{"formula": "Mg2C3 (magnesium sesquicarbide)", "sg": "C2/m, no. 12", "case": "(100) surface, thickness t = 9.3 Å", "xc": "PET-MAD-S 1.6 (machine-learned potential)", "surface energy [J m-2]": 1.71}
{"formula": "Ti3In", "sg": "Pm-3n, no. 223", "case": "neutral In vacancy defect (Vac_In), 32-atom supercell, Ti-rich conditions", "xc": "OFR2", "remark": "doubtful: it includes the strain energy of another functional's geometry", "defect formation enthalpy ΔH_f [eV]": 3.13}
{"formula": "ScFe5Ga7", "sg": "Cm, no. 8", "case": "neutral Fe vacancy defect (Vac_Fe) (next to 3 Fe and 7 Ga), 26-site supercell", "xc": "DFT (r2SCAN)", "mean outward displacement of first-shell atoms from the defect site [Å]": -0.038, "largest displacement magnitude among host-lattice atoms [Å]": 0.139}
{"formula": "ZrPtGa2", "sg": "Pnma, no. 62", "case": "neutral Pt vacancy defect (Vac_Pt), 32 atoms per supercell, pure elements as reference", "xc": "SOGGA11", "remark": "doubtful: it includes the strain energy of another functional's geometry", "defect formation enthalpy ΔH_f [eV]": 2.15}
{"formula": "Pb4SSeTe2", "sg": "P2/m, no. 10", "case": "neutral antisite Se on the S sublattice (Se_S), 32-site supercell", "xc": "M08-HX", "calculated maximum bandgap in the neighbourhood of the Fermi energy [eV]": 3.294, "calculated electronic gap between occupied and empty levels [eV]": 3.294}
{"formula": "HfSnS2Te2", "sg": "P2/m, no. 10", "xc": "rev-vdW-DF2", "ΔE_f [eV atom⁻¹]": -0.70}
{"formula": "TaSnSe2", "sg": "P63/mmc, no. 194", "xc": "r2SCAN+SOC", "remark": "doubtful", "average DOS within approximately ±0.4 eV of the Fermi level [states/eV per atom]": 0.378}
{"formula": "ilmenite SnTiO3", "case": "2D sheet, 2-layer-thick film", "xc": "rVV10+U", "electron affinity χ [eV]": 3.19}
{"formula": "SrMg2SnSi", "sg": "I4mm, no. 107", "xc": "DFT (LDA)", "calculated bandgap [eV]": 0.00}
{"formula": "Ta4V4GaGe3", "sg": "P2/m, no. 10", "xc": "r2SCAN+SOC", "atomic volume [Å³/atom]": 15.0}
{"formula": "Ba2CN2BrI", "sg": "Cm, no. 8", "xc": "hybrid DFT (HSE06)", "calculated maximum bandgap in the neighbourhood of the Fermi energy [eV]": 5.066, "calculated electronic gap between occupied and empty levels [eV]": 5.066}
{"formula": "Zr2Ir2SiGe", "sg": "Pmn21, no. 31", "xc": "DFT (r2SCAN)", "ΔE_f [eV atom⁻¹]": -1.09}
{"formula": "RhAuGa3", "sg": "C2/m", "xc": "PET-MAD-S 1.6 (machine-learned potential)", "remark": "doubtful", "ΔE_f [eV atom⁻¹]": -0.35}
{"formula": "HfCoGe", "sg": "P-62c, no. 190", "case": "neutral antisite Ge on the Co sublattice (Ge_Co) (next to 3 Ge and 6 Hf), 36-site supercell", "xc": "DFT (PBEsol)", "mean outward displacement of first-shell atoms from the defect site [Å]": 0.112, "largest displacement magnitude among host-lattice atoms [Å]": 0.154}
{"formula": "Mg2TaPt3", "sg": "P4/mmm", "xc": "DFT (PBEsol)", "softest optical mode frequency at q = 0 (negative if unstable) [cm^-1]": 62.22}
{"formula": "Na16Ba6N", "sg": "Im-3m, no. 229", "case": "neutral Ba interstitial (Ba_i), 46 atoms per supercell, pure elements as reference", "xc": "hybrid DFT (HSE06)", "remark": "doubtful: it includes the strain energy of another functional's geometry", "defect formation enthalpy ΔH_f [eV]": 0.95}